DFT results

## CoPd6Cu5 (No. 71)
r²SCAN results
average net Bader charge per Co atom: 0.57 e
average net Bader charge per Pd atom: -0.29 e
average net Bader charge per Cu atom: 0.24 e

## Sr2CoTiO6 (No. 123)
r2SCAN+U results
V_zz(Sr): -1.03 ×10²¹ V/m²
quadrupole asymmetry parameter for strontium: 0.00
absolute value of eQV_zz/h at the strontium nucleus: 7.62 MHz
position of the highest-frequency peak in the strontium NQR spectrum: 1.27 MHz
V_zz(Co): 14.0 ×10²¹ V/m²
quadrupole asymmetry parameter for cobalt: 0.00

## MnNi6Ir (No. 123)
r²SCAN results
average volume per atom: 11.5 Å3/atom

## Ca2NiSn3 (No. 8)
r²SCAN results
wavelength of the dip in reflectivity: 500 nm
reflectivity at the bottom of the spectral dip: 52 %

## C28H28CuN2O8 (No. 2)
r2SCAN+rVV10 results
C 2p orbital occupancy per atom: 2.7
occupied C 2p band centre relative to the VBM: -5.42 eV
O 2p orbital occupancy per atom: 4.7
occupied O 2p band centre relative to the VBM: -4.44 eV

## CsK2Au3As2 (No. 166)
r2SCAN+rVV10 results
n-type DOS effective mass: 0.24 m_0
effective density of states in the conduction band at 300 K: 3e+18 cm^-3
spacing of the two lowest CBs: 0.63 eV
hole effective mass: 0.51 m_0
density of states effective mass of holes: 1.1 m_0
valence-band effective DOS at 300 K: 3e+19 cm^-3

## RbNaZn2Br6 (No. 15)
r2SCAN+rVV10 results
average volume per atom: 34.8 Å3/atom

## Ba2AgAu (No. 38)
r²SCAN results
ε_2 at 3 eV excluding the intraband (Drude) term: 4.0
ε_2 at 5 eV excluding the intraband (Drude) term: 4.0

## Mg2Cu9In (No. 166)
r²SCAN results
theoretical electronic band gap: 0.00 eV

## KTlCu2Br4 (No. 23)
r2SCAN+rVV10 results
n-type DOS effective mass: 4.4 m_0
effective density of states in the conduction band at 300 K: 2.3e+20 cm^-3
spacing of the two lowest CBs: 1.12 eV
hole effective mass: 2.1 m_0
density of states effective mass of holes: 2.2 m_0
valence-band effective DOS at 300 K: 8e+19 cm^-3

## SrTiF6 (No. 166)
r²SCAN results
ratio of bulk modulus to shear modulus: 2.84
v_l: 4.98 km/s
transverse sound velocity: 2.44 km/s
v_m: 2.74 km/s
T_Debye: 347 K
κ_ph,min: 1.0 W m-1 K-1

## Hf3GeP2 (Immm)
r²SCAN results
average atomic basin volume of hafnium from Bader analysis: 13.6 Å^3
average atomic basin volume of germanium from Bader analysis: 24.0 Å^3
average atomic basin volume of phosphorus from Bader analysis: 22.9 Å^3